Relaxed structures from a DFT study of these cases:
- Al on Si's site with added H near the interface of SiO2 on the polar faces of 4H-SiC
- Al on Si's site near the interface of SiO2 on the polar faces of 4H-SiC

They can include metastable forms and reference structures, such as a clean host or a free molecule. Learned potentials proposed many of the starting structures, and made any amorphous part.

A periodic cell (AlC91H9O63Si119, charge +2), relaxed in r2SCAN:
283
Lattice="11.0972 0 0 -0.4268 11.089 0 -0.8096 0.6209 25.9901" pbc="T T T"
C 4.051 4.636 0.491
C 4.921 1.637 0.631
C 3.162 7.628 0.607
C 10.844 0.112 0.744
C 7.955 1.046 0.706
C 1.876 2.386 0.745
C 0.957 5.296 0.698
C 6.153 6.865 0.682
C 8.272 9.03 0.684
C 2.309 10.565 0.738
C 10.004 3.05 0.766
C 7.022 3.89 0.758
C 9.181 6.062 0.783
C 0.178 8.291 0.784
C 5.293 9.819 0.76
Si 3.615 2.904 1.218
Si 2.747 5.862 1.152
Si 7.02 10.33 1.24
Si 6.578 2.178 1.327
Si 5.725 5.135 1.275
Si 7.841 7.334 1.335
Si 4.864 8.09 1.308
Si 1.891 8.827 1.323
Si 4.02 11.048 1.342
Si 1.449 0.664 1.362
Si 0.589 3.577 1.371
Si 8.726 4.315 1.371
Si -0.232 6.599 1.424
Si 9.973 9.506 1.36
Si 9.625 1.366 1.476
C 2.743 5.842 3.11
C 1.461 0.67 3.248
C 6.586 2.151 3.215
C 3.612 2.899 3.152
C 8.729 4.355 3.246
C 5.721 5.111 3.179
C 7.871 7.32 3.218
C 4.866 8.073 3.192
C 1.898 8.809 3.215
C 9.996 9.522 3.245
C 7.027 10.319 3.164
C 4.026 11.037 3.225
C 9.597 1.387 3.314
C 0.611 3.609 3.251
C -0.226 6.57 3.273
Si 6.158 0.434 3.844
Si 3.175 1.181 3.846
Si 5.299 3.39 3.829
Si 2.332 4.128 3.812
Si 7.428 5.593 3.837
Si 4.441 6.344 3.808
Si 1.496 7.079 3.839
Si 6.572 8.586 3.799
Si 0.202 1.897 3.912
Si 8.287 2.629 3.872
Si 10.436 4.844 3.883
Si 9.577 7.81 3.875
Si 3.597 9.311 3.851
Si 0.613 10.03 3.871
Si 8.716 10.754 3.883
C 6.158 0.421 5.739
C 8.287 2.621 5.747
C 5.308 3.382 5.734
C 2.338 4.125 5.729
C 7.437 5.599 5.735
C 4.453 6.344 5.715
C 1.497 7.075 5.73
C 6.563 8.589 5.69
C 3.6 9.305 5.75
C 3.178 1.173 5.752
C 0.195 1.895 5.79
C 10.437 4.847 5.764
C 9.579 7.806 5.761
C 0.617 10.028 5.769
C 8.717 10.752 5.768
Si 7.826 7.358 6.275
Si 1.478 0.667 6.403
Si 9.574 1.394 6.383
Si 6.578 2.136 6.372
Si 3.609 2.89 6.384
Si 0.634 3.626 6.383
Si 8.722 4.344 6.367
Si 5.728 5.109 6.354
Si 2.763 5.842 6.377
Si -0.207 6.572 6.373
Si 4.877 8.069 6.358
Si 1.905 8.796 6.389
Si 10.008 9.534 6.396
Si 7.005 10.291 6.382
Si 4.03 11.025 6.386
H 8.921 7.35 8.114
C 8.701 4.228 8.218
C 5.749 5.111 8.242
C -0.134 6.594 8.23
C 7.823 7.46 8.163
C 1.48 0.67 8.294
C 9.579 1.363 8.262
C 6.558 2.118 8.259
C 3.615 2.887 8.286
C 0.643 3.626 8.269
C 2.785 5.839 8.277
C 4.916 8.061 8.26
C 1.921 8.803 8.281
C 10.009 9.53 8.287
C 6.99 10.322 8.279
C 4.028 11.018 8.285
Si 6.993 3.829 8.843
Si 7.864 0.935 8.926
Si 4.876 1.642 8.947
Si 1.913 2.398 8.936
Si 10.036 3.071 8.859
Si 4.05 4.604 8.926
Si 1.081 5.348 8.919
Al 9.271 5.915 8.918
Si 6.18 6.816 8.908
Si 3.205 7.564 8.922
Si 0.218 8.288 8.916
Si 8.271 9.145 8.924
Si 5.305 9.79 8.929
Si 2.335 10.521 8.924
Si -0.653 11.256 8.921
C 10.052 3.089 10.738
C 6.987 3.842 10.699
C 7.878 0.924 10.838
C 1.911 2.408 10.84
C 4.045 4.608 10.832
C 1.058 5.342 10.834
C 9.162 6.116 10.792
C 6.18 6.829 10.791
C 3.201 7.566 10.828
C 0.198 8.29 10.806
C 8.292 9.055 10.807
C 5.311 9.784 10.832
C 2.329 10.522 10.811
C -0.665 11.272 10.811
C 4.881 1.647 10.876
Si 8.715 4.36 11.148
Si 1.474 0.675 11.431
Si 5.773 5.092 11.408
Si -0.255 6.561 11.445
Si 7.887 7.305 11.418
Si 1.898 8.799 11.441
Si 10.017 9.541 11.42
Si 9.585 1.421 11.486
Si 6.604 2.162 11.477
Si 3.603 2.902 11.522
Si 0.608 3.624 11.484
Si 2.768 5.845 11.477
Si 4.905 8.063 11.483
Si 7.015 10.285 11.469
Si 4.019 10.998 11.5
C 8.76 4.295 12.875
C 1.484 0.671 13.282
C 5.83 5.072 13.282
C -0.267 6.525 13.346
C 7.907 7.265 13.313
C 1.886 8.789 13.311
C 10.023 9.547 13.286
C 6.624 2.165 13.406
C 0.577 3.616 13.43
C 2.796 5.853 13.378
C 4.929 8.048 13.42
C 7.025 10.273 13.35
C 4.024 10.972 13.415
C 9.593 1.436 13.457
C 3.592 2.916 13.478
Si 7.639 5.437 13.832
Si 8.358 2.852 13.933
Si 10.21 4.785 13.896
Si 1.435 7.071 13.939
Si 9.603 7.809 13.89
Si 0.624 10.041 13.915
Si 6.168 0.42 13.998
Si 3.169 1.142 13.989
Si 0.235 1.866 14.026
Si 5.354 3.408 13.993
Si 4.562 6.294 13.951
Si 6.664 8.525 14.001
Si 8.735 10.766 13.965
Si 2.254 4.193 14.075
Si 3.56 9.211 14.063
C 8.715 4.406 15.177
H 1.292 7.155 15.384
O 9.538 7.947 15.515
O 6.048 0.42 15.605
O 2.966 1.022 15.614
O 5.523 3.624 15.616
O 4.806 6.157 15.572
O 6.99 8.564 15.626
O 0.677 10.213 15.555
O 8.739 10.516 15.591
O 0.443 1.66 15.677
O 1.987 4.484 15.68
O 3.331 8.93 15.669
Si 8.487 9.009 16.175
Si 1.541 0.543 16.256
H 8.684 4.456 16.264
Si 5.19 4.909 16.555
H 10.421 1.771 17.146
Si 2.396 5.126 17.13
O 2.447 6.742 17.118
Si 3.084 8.238 17.142
Si 6.225 0.738 17.173
O 7.456 1.776 17.307
O 3.876 4.554 17.422
O 6.277 5.28 17.679
O 8.755 8.966 17.737
O 4.89 1.446 17.769
O 4.552 8.17 17.797
O 6.091 10.395 17.883
O 1.232 11.507 17.85
O 10.012 1.517 17.983
O 2.094 9.107 18.079
O 1.493 4.566 18.345
Si 8.6 2.153 18.391
O 8.722 3.777 18.504
O 8.952 6.481 18.7
Si 5.582 9.058 18.657
Si 8.391 7.98 18.967
Si 1.475 10.32 18.961
O 6.779 8.056 19.07
Si 4.56 2.208 19.169
O 2.997 2.594 19.293
Si 5.89 5.033 19.282
O 5.495 3.476 19.429
Si 8.709 5.074 19.482
O 0.051 10.013 19.646
Si 1.881 3.687 19.67
O 8.132 1.464 19.78
H 4.837 5.926 19.753
O 4.842 9.546 19.992
O 0.532 2.975 20.217
O 7.241 5.223 20.152
O 2.494 10.66 20.194
O 4.965 1.154 20.317
O 9.047 8.576 20.303
O 9.815 4.864 20.633
Si 4.049 10.755 20.685
Si 10.083 9.701 20.818
O 2.429 4.647 20.888
Si 8.655 1.172 21.275
Si -0.519 3.596 21.296
O 9.24 10.993 21.306
O 9.507 2.48 21.734
O 1.047 6.709 21.744
O -0.227 9.052 22.082
O 7.344 0.931 22.22
Si 1.637 5.255 22.169
O 4.511 10.651 22.239
O 0.395 4.229 22.505
Si 0.19 7.653 22.738
Si 5.614 11.519 23.061
O 9.956 6.812 23.185
O 2.514 5.524 23.51
O 5.215 1.565 23.835
O 1.13 7.921 24.043
O 8.816 4.471 24.089
O 4.107 3.706 24.213
O 9.757 2.036 24.308
O 5.078 5.99 24.303
O 3.933 8.187 24.256
O 6.684 8.239 24.269
O 2.388 10.123 24.322
O 8.707 10.372 24.321
O 6.152 10.653 24.311
O -0.007 11.237 24.316
O 2.605 1.596 24.354
Si 9.58 5.885 24.436
Si 3.671 5.182 24.584
Si 4.063 2.209 24.728
Si 2.434 8.565 24.738
Si 5.317 7.516 24.795
Si 7.313 9.671 24.813
Si 1.493 11.325 24.877
Si 9.627 11.626 24.861
Si 8.789 3.127 25.021
O 7.433 2.147 25.312
O -0.111 5.687 25.278
O 8.555 6.775 25.347
H 0.984 3.021 25.639
H 6.244 4.499 25.653
H -0.652 8.863 25.679
H 4.448 10.452 25.658

A periodic cell (AlC91H9O63Si119), relaxed in r2SCAN:
283
Lattice="11.0972 0 0 -0.4268 11.089 0 -0.8096 0.6209 25.9901" pbc="T T T"
C 4.058 4.634 0.495
C 4.927 1.634 0.635
C 3.166 7.624 0.614
C 7.958 1.042 0.719
C 1.883 2.381 0.75
C 0.969 5.3 0.717
C 6.155 6.863 0.687
C 8.274 9.026 0.689
C 2.314 10.559 0.745
C 10.848 0.11 0.75
C 10.011 3.051 0.773
C 7.03 3.89 0.764
C 9.181 6.066 0.803
C 0.18 8.287 0.791
C 5.299 9.816 0.767
Si 3.623 2.897 1.224
Si 2.751 5.851 1.159
Si 7.03 10.324 1.25
Si 6.592 2.175 1.333
Si 5.736 5.129 1.281
Si 7.851 7.321 1.339
Si 4.871 8.085 1.315
Si 1.892 8.818 1.33
Si 4.029 11.042 1.349
Si 1.456 0.66 1.368
Si 0.603 3.578 1.374
Si 8.735 4.316 1.378
Si -0.227 6.583 1.424
Si 9.981 9.498 1.364
Si 9.631 1.363 1.48
C 2.749 5.841 3.114
C 6.589 2.152 3.22
C 3.617 2.898 3.154
C 5.726 5.111 3.183
C 7.871 7.321 3.223
C 4.869 8.072 3.197
C 1.901 8.805 3.219
C 9.998 9.52 3.247
C 7.03 10.318 3.17
C 4.03 11.035 3.229
C 1.465 0.667 3.251
C 9.601 1.385 3.315
C 0.616 3.607 3.253
C 8.733 4.354 3.252
C -0.222 6.569 3.278
Si 6.165 0.432 3.846
Si 3.181 1.178 3.848
Si 5.307 3.387 3.833
Si 2.338 4.125 3.814
Si 7.436 5.591 3.84
Si 4.447 6.34 3.811
Si 1.498 7.071 3.839
Si 6.579 8.582 3.803
Si 0.207 1.894 3.912
Si 8.294 2.626 3.875
Si 10.443 4.841 3.886
Si 9.584 7.803 3.875
Si 3.602 9.306 3.854
Si 0.616 10.025 3.872
Si 8.723 10.75 3.884
C 6.161 0.422 5.741
C 8.291 2.621 5.749
C 5.311 3.383 5.737
C 2.342 4.125 5.729
C 7.441 5.598 5.737
C 4.457 6.343 5.719
C 1.499 7.073 5.731
C 6.565 8.59 5.694
C 3.181 1.173 5.754
C 0.198 1.894 5.789
C 10.441 4.845 5.766
C 9.58 7.805 5.762
C 3.602 9.304 5.752
C 0.618 10.027 5.77
C 8.72 10.752 5.768
Si 7.827 7.359 6.275
Si 1.479 0.667 6.402
Si 9.576 1.391 6.382
Si 6.582 2.138 6.373
Si 3.612 2.893 6.384
Si 0.638 3.626 6.382
Si 8.726 4.344 6.37
Si 5.732 5.111 6.357
Si 2.766 5.844 6.377
Si -0.204 6.572 6.373
Si 4.88 8.069 6.359
Si 1.906 8.795 6.388
Si 10.007 9.532 6.395
Si 7.007 10.292 6.382
Si 4.032 11.026 6.386
H 8.914 7.332 8.107
C 8.705 4.23 8.218
C 5.752 5.11 8.245
C -0.132 6.593 8.227
C 7.821 7.463 8.164
C 1.483 0.669 8.293
C 9.583 1.363 8.258
C 6.562 2.121 8.259
C 3.618 2.887 8.286
C 0.646 3.625 8.262
C 2.789 5.837 8.278
C 4.918 8.061 8.262
C 1.922 8.802 8.281
C 10.011 9.528 8.286
C 6.994 10.323 8.28
C 4.031 11.019 8.285
Si 6.998 3.833 8.843
Si 7.867 0.939 8.92
Si 4.879 1.646 8.943
Si 1.913 2.402 8.929
Si 10.038 3.071 8.851
Si 4.052 4.607 8.922
Si 1.081 5.35 8.91
Al 9.28 5.911 8.925
Si 6.181 6.815 8.908
Si 3.204 7.565 8.919
Si 0.215 8.288 8.911
Si 8.272 9.144 8.922
Si 5.307 9.792 8.926
Si 2.335 10.522 8.919
Si -0.656 11.257 8.914
C 10.051 3.095 10.721
C 6.989 3.845 10.701
C 7.879 0.926 10.835
C 1.911 2.409 10.837
C 4.046 4.61 10.832
C 1.057 5.345 10.83
C 9.162 6.119 10.792
C 6.18 6.83 10.794
C 3.201 7.568 10.827
C 0.198 8.293 10.806
C 8.293 9.054 10.808
C 5.312 9.785 10.832
C 2.33 10.524 10.81
C -0.665 11.273 10.809
C 4.882 1.649 10.875
Si 8.731 4.35 11.151
Si 1.476 0.675 11.42
Si 5.779 5.088 11.405
Si -0.255 6.56 11.437
Si 7.893 7.299 11.419
Si 1.901 8.798 11.431
Si 10.019 9.542 11.412
Si 9.589 1.426 11.468
Si 6.607 2.163 11.469
Si 3.604 2.901 11.509
Si 0.607 3.622 11.466
Si 2.769 5.843 11.466
Si 4.908 8.061 11.475
Si 7.019 10.285 11.461
Si 4.022 10.998 11.49
C 8.738 4.314 12.871
C 1.479 0.675 13.278
C 5.82 5.079 13.287
C -0.273 6.531 13.343
C 7.898 7.275 13.32
C 1.882 8.795 13.307
C 10.018 9.554 13.284
C 7.022 10.279 13.348
C 6.619 2.171 13.405
C 0.568 3.623 13.424
C 2.789 5.858 13.374
C 4.923 8.053 13.42
C 4.021 10.978 13.412
C 9.587 1.447 13.45
C 3.585 2.919 13.474
Si 7.64 5.434 13.831
Si 8.355 2.866 13.927
Si 10.199 4.787 13.886
Si 4.558 6.297 13.94
Si 1.431 7.073 13.925
Si 9.599 7.812 13.881
Si 0.621 10.043 13.902
Si 6.167 0.425 13.983
Si 3.166 1.146 13.975
Si 0.229 1.872 14.008
Si 5.348 3.41 13.98
Si 6.663 8.527 13.993
Si 3.558 9.215 14.047
Si 8.733 10.775 13.95
Si 2.249 4.194 14.056
C 8.722 4.404 15.191
H 1.294 7.16 15.372
O 9.537 7.955 15.512
O 0.676 10.212 15.549
O 6.049 0.426 15.6
O 2.963 1.027 15.608
O 5.508 3.622 15.613
O 4.791 6.162 15.572
O 6.983 8.578 15.629
O 8.736 10.527 15.585
O 0.434 1.661 15.671
O 1.996 4.483 15.675
O 3.332 8.941 15.666
Si 1.536 0.546 16.237
Si 8.484 9.018 16.159
H 8.703 4.454 16.277
Si 5.184 4.911 16.54
H 10.398 1.754 17.102
Si 2.398 5.13 17.115
O 2.446 6.746 17.122
Si 3.083 8.243 17.126
Si 6.216 0.748 17.16
O 7.443 1.788 17.318
O 3.878 4.564 17.428
O 6.274 5.279 17.671
O 8.751 8.973 17.727
O 4.88 1.458 17.759
O 4.546 8.176 17.796
O 1.228 11.507 17.839
O 6.078 10.41 17.887
O 10.01 1.531 17.961
O 2.095 9.107 18.078
O 1.494 4.574 18.337
Si 8.6 2.156 18.387
O 8.719 3.777 18.525
O 8.947 6.486 18.706
Si 5.576 9.067 18.65
Si 1.477 10.326 18.95
Si 8.388 7.992 18.955
O 6.776 8.067 19.064
Si 4.553 2.215 19.159
O 2.99 2.598 19.294
Si 5.881 5.039 19.267
O 5.486 3.483 19.431
Si 8.7 5.081 19.49
O 0.058 10.017 19.648
Si 1.878 3.699 19.662
H 4.83 5.935 19.739
O 8.148 1.454 19.777
O 4.84 9.548 19.992
O 7.227 5.233 20.147
O 0.523 2.993 20.205
O 2.497 10.67 20.183
O 4.966 1.159 20.304
O 9.046 8.587 20.293
O 9.803 4.875 20.646
Si 4.051 10.762 20.682
Si 10.089 9.699 20.82
O 2.429 4.653 20.883
Si 8.661 1.171 21.277
Si -0.522 3.606 21.298
O 9.251 10.995 21.309
O 9.51 2.483 21.728
O 1.047 6.705 21.747
O -0.227 9.039 22.078
O 7.345 0.932 22.211
Si 1.645 5.255 22.175
O 4.514 10.664 22.233
O 0.404 4.225 22.5
Si 0.191 7.645 22.752
Si 5.619 11.524 23.068
O 9.961 6.804 23.195
O 2.527 5.522 23.507
O 5.218 1.574 23.829
O 1.138 7.917 24.043
O 8.832 4.464 24.089
O 4.099 3.702 24.212
O 9.767 2.035 24.309
O 5.079 5.989 24.302
O 3.934 8.182 24.259
O 6.676 8.247 24.266
O 2.385 10.116 24.323
O 8.707 10.377 24.321
O 6.159 10.656 24.307
O -0.003 11.237 24.32
O 2.616 1.584 24.355
Si 9.588 5.881 24.462
Si 3.676 5.179 24.6
Si 4.068 2.207 24.742
Si 5.32 7.513 24.809
Si 2.439 8.561 24.756
Si 7.316 9.67 24.826
Si 1.496 11.319 24.892
Si 9.631 11.627 24.876
Si 8.798 3.126 25.034
O 7.444 2.146 25.312
O -0.096 5.665 25.276
O 8.546 6.767 25.345
H 0.991 3.013 25.644
H 6.254 4.5 25.66
H -0.65 8.86 25.686
H 4.453 10.449 25.665

A periodic cell (AlC91H9O63Si119), relaxed in r2SCAN:
283
Lattice="11.0972 0 0 -0.4268 11.089 0 -0.8096 0.6209 25.9901" pbc="T T T"
C 4.065 4.632 0.493
C 4.933 1.633 0.634
C 3.173 7.623 0.613
C 10.854 0.108 0.75
C 7.963 1.039 0.723
C 1.888 2.38 0.748
C 0.975 5.298 0.715
C 6.16 6.86 0.688
C 8.279 9.024 0.69
C 2.32 10.56 0.742
C 10.016 3.048 0.773
C 7.035 3.887 0.765
C 9.185 6.064 0.804
C 0.185 8.286 0.789
C 5.305 9.814 0.771
Si 3.628 2.896 1.223
Si 2.759 5.85 1.154
Si 6.597 2.172 1.334
Si 5.741 5.127 1.283
Si 7.855 7.318 1.341
Si 4.879 8.082 1.32
Si 1.899 8.819 1.324
Si 7.036 10.319 1.257
Si 4.035 11.042 1.348
Si 1.461 0.659 1.366
Si 0.608 3.576 1.371
Si 8.739 4.314 1.379
Si -0.223 6.582 1.422
Si 9.985 9.496 1.364
Si 9.636 1.361 1.481
C 2.758 5.838 3.107
C 1.471 0.666 3.249
C 6.594 2.148 3.221
C 3.622 2.896 3.153
C 5.732 5.108 3.186
C 7.877 7.315 3.224
C 4.879 8.069 3.203
C 1.91 8.809 3.212
C 10.003 9.518 3.247
C 7.036 10.31 3.178
C 4.037 11.036 3.228
C 9.605 1.382 3.316
C 0.621 3.605 3.251
C 8.737 4.351 3.252
C -0.216 6.57 3.278
Si 6.173 0.426 3.849
Si 3.187 1.177 3.847
Si 5.312 3.384 3.834
Si 2.342 4.123 3.811
Si 7.441 5.59 3.849
Si 4.453 6.338 3.814
Si 1.513 7.074 3.819
Si 6.592 8.57 3.824
Si 0.211 1.892 3.911
Si 8.299 2.623 3.875
Si 10.447 4.838 3.878
Si 9.582 7.803 3.875
Si 3.611 9.307 3.85
Si 0.622 10.025 3.868
Si 8.728 10.746 3.888
C 6.172 0.414 5.744
C 8.296 2.617 5.749
C 5.313 3.378 5.738
C 2.342 4.125 5.728
C 7.444 5.589 5.742
C 4.458 6.34 5.723
C 1.526 7.083 5.707
C 6.589 8.566 5.718
C 3.614 9.308 5.746
C 3.185 1.173 5.753
C 0.2 1.895 5.789
C 10.446 4.849 5.762
C 9.59 7.803 5.762
C 0.625 10.03 5.766
C 8.726 10.746 5.771
Si -0.169 6.586 6.286
Si 1.482 0.67 6.401
Si 9.577 1.387 6.383
Si 6.585 2.132 6.372
Si 3.612 2.893 6.383
Si 0.637 3.627 6.378
Si 8.723 4.342 6.369
Si 5.732 5.107 6.361
Si 2.768 5.843 6.373
Si 7.855 7.326 6.364
Si 4.886 8.068 6.365
Si 1.92 8.809 6.376
Si 10.015 9.529 6.395
Si 7.015 10.273 6.392
Si 4.041 11.029 6.385
H 9.96 7.083 8.135
C 8.694 4.229 8.217
C 5.718 5.111 8.247
C -0.114 6.674 8.174
C 7.803 7.378 8.218
C 1.476 0.676 8.293
C 9.576 1.365 8.258
C 6.56 2.109 8.258
C 3.603 2.891 8.285
C 0.622 3.634 8.261
C 2.729 5.853 8.279
C 4.868 8.07 8.263
C 1.94 8.834 8.273
C 10.018 9.527 8.286
C 7.011 10.284 8.287
C 4.037 11.029 8.284
Si 6.974 3.825 8.839
Si 7.866 0.913 8.92
Si 4.874 1.652 8.942
Si 1.899 2.409 8.929
Si 10.016 3.078 8.855
Si 4.021 4.614 8.921
Si 1.029 5.338 8.932
Al 8.965 5.984 8.922
Si 6.147 6.847 8.888
Si 3.185 7.577 8.922
Si 0.268 8.375 8.92
Si 8.283 9.041 8.912
Si 5.306 9.787 8.924
Si 2.345 10.546 8.92
Si -0.668 11.26 8.914
C 10.042 3.091 10.723
C 6.981 3.848 10.698
C 7.872 0.921 10.835
C 1.9 2.413 10.837
C 4.029 4.614 10.83
C 1.037 5.348 10.83
C 9.161 6.117 10.79
C 6.163 6.833 10.795
C 3.189 7.572 10.829
C 0.2 8.301 10.801
C 8.292 9.044 10.812
C 5.306 9.786 10.833
C 2.326 10.53 10.811
C -0.672 11.273 10.809
C 4.875 1.654 10.875
Si 8.729 4.349 11.15
Si 1.467 0.678 11.421
Si 5.766 5.094 11.4
Si -0.269 6.565 11.429
Si 7.88 7.298 11.426
Si 1.9 8.805 11.439
Si 10.008 9.543 11.412
Si 9.58 1.424 11.469
Si 6.602 2.164 11.466
Si 3.595 2.904 11.509
Si 0.592 3.62 11.47
Si 2.758 5.848 11.465
Si 4.9 8.062 11.477
Si 7.017 10.278 11.456
Si 4.02 11.001 11.491
C 8.727 4.315 12.871
C 1.471 0.678 13.279
C 5.809 5.079 13.284
C -0.283 6.536 13.336
C 7.888 7.273 13.326
C 1.875 8.799 13.311
C 10.012 9.555 13.284
C 7.015 10.278 13.347
C 6.612 2.172 13.404
C 0.558 3.626 13.425
C 2.776 5.86 13.372
C 4.913 8.056 13.423
C 4.014 10.981 13.413
C 9.579 1.448 13.451
C 3.576 2.921 13.473
Si 7.629 5.434 13.831
Si 8.347 2.867 13.926
Si 10.188 4.791 13.884
Si 4.548 6.298 13.938
Si 1.42 7.076 13.924
Si 9.589 7.814 13.881
Si 0.613 10.046 13.904
Si 6.162 0.425 13.982
Si 3.158 1.148 13.975
Si 0.22 1.873 14.009
Si 5.34 3.411 13.978
Si 6.654 8.528 13.996
Si 8.724 10.775 13.95
Si 2.24 4.196 14.056
Si 3.552 9.218 14.05
C 8.713 4.405 15.191
H 1.282 7.16 15.371
O 9.53 7.956 15.513
O 6.046 0.427 15.599
O 2.956 1.03 15.608
O 5.5 3.621 15.612
O 4.78 6.161 15.57
O 6.975 8.58 15.632
O 0.668 10.216 15.551
O 8.73 10.527 15.585
O 0.428 1.664 15.672
O 1.988 4.485 15.674
O 3.324 8.945 15.669
Si 1.53 0.549 16.239
Si 8.477 9.019 16.16
H 8.695 4.455 16.276
Si 5.176 4.911 16.538
H 10.393 1.756 17.101
Si 2.391 5.132 17.114
O 2.439 6.748 17.121
Si 3.078 8.245 17.128
Si 6.212 0.749 17.16
O 7.438 1.789 17.32
O 3.871 4.564 17.428
O 6.266 5.28 17.668
O 8.746 8.975 17.729
O 4.876 1.458 17.758
O 4.543 8.175 17.795
O 1.223 11.509 17.84
O 6.072 10.411 17.888
O 10.006 1.533 17.959
O 2.092 9.109 18.081
O 1.488 4.576 18.337
Si 8.596 2.157 18.388
O 8.715 3.779 18.526
O 8.942 6.488 18.708
Si 5.571 9.067 18.65
Si 8.384 7.994 18.957
Si 1.473 10.328 18.951
O 6.772 8.069 19.067
Si 4.548 2.215 19.158
O 2.984 2.597 19.292
Si 5.875 5.04 19.265
O 5.48 3.485 19.43
Si 8.695 5.082 19.491
O 0.054 10.017 19.648
Si 1.873 3.7 19.661
H 4.825 5.936 19.738
O 8.148 1.454 19.778
O 4.832 9.548 19.991
O 7.221 5.234 20.146
O 0.518 2.996 20.205
O 2.492 10.673 20.186
O 4.962 1.161 20.303
O 9.042 8.589 20.295
O 9.797 4.876 20.648
Si 4.047 10.763 20.683
Si 10.087 9.699 20.822
O 2.428 4.652 20.882
Si 8.661 1.171 21.278
Si -0.525 3.608 21.299
O 9.252 10.996 21.312
O 9.508 2.485 21.73
O 1.05 6.706 21.748
O -0.226 9.039 22.078
O 7.345 0.93 22.211
Si 1.647 5.254 22.175
O 4.514 10.664 22.232
O 0.403 4.228 22.5
Si 0.195 7.645 22.753
Si 5.62 11.521 23.068
O 9.965 6.803 23.196
O 2.53 5.52 23.506
O 5.223 1.571 23.831
O 1.144 7.918 24.043
O 8.835 4.462 24.089
O 4.106 3.701 24.209
O 9.771 2.033 24.309
O 5.084 5.988 24.301
O 3.94 8.181 24.258
O 6.682 8.245 24.268
O 2.391 10.116 24.322
O 8.71 10.376 24.322
O 6.161 10.651 24.306
O 0.001 11.235 24.319
O 2.621 1.585 24.352
Si 9.592 5.879 24.462
Si 3.681 5.177 24.598
Si 4.073 2.207 24.741
Si 5.325 7.512 24.81
Si 2.446 8.561 24.755
Si 7.319 9.668 24.827
Si 1.501 11.319 24.889
Si 9.636 11.625 24.875
Si 8.802 3.123 25.035
O 7.449 2.14 25.314
O -0.091 5.663 25.275
O 8.551 6.764 25.346
H 0.998 3.012 25.642
H 6.258 4.497 25.661
H -0.646 8.859 25.684
H 4.463 10.445 25.668
